Simulation summary

* monoclinic ZrO₂ [P2₁/c, No. 14], niobium-for-zirconium substitution, charge 0, spin 1/2, about C1 symmetry, nucleus: Zr with 7 O at 2.04 to 2.28 Å, 3.32 Å from the atom with the most spin: PBEsol on HSE06 geometries spin-up minus spin-down electron count in the atom's Voronoi cell 0.001 electrons
* 4H-SiC [P63mc], Ru on Si's site, 4H polytype, charge +1, spin 1/2, on the hexagonal site of Si, about C1 symmetry, nucleus: Si with 4 C at 1.87 to 1.90 Å, 3.11 Å from the atom with the most spin: PBEsol on HSE06 geometries (remark: sensitive to the k-mesh) spin-up minus spin-down electron count in the atom's Voronoi cell 0.014 electrons